DFT results

Calculations on LuAP (LuAlO3) (temperature: 350) with r2SCAN meta-GGA yield a r2SCAN-BTE phonon thermal conductivity at 350 K, maximised over all directions of 9.62 W/m-K, a directionally averaged lattice thermal conductivity κl at 350 K for a monoisotopic composition (Peierls–Boltzmann equation, r2SCAN) of 9.25 W/m-K, a 4-phonon to total scattering rate ratio for heat-carrying modes (phonon BTE, r2SCAN, 350 K) of 6.1 %, a phonon mean free path at which the normalized cumulative κL reaches 0.5 (BTE with r2SCAN, T = 350 K) of 68.3 nm, a κL along a at 350 K (BTE, r2SCAN) of 8.57 W/m-K and a lattice contribution to the thermal conductivity along b at 350 K (Boltzmann transport, r2SCAN meta-GGA) of 9.62 W/m-K.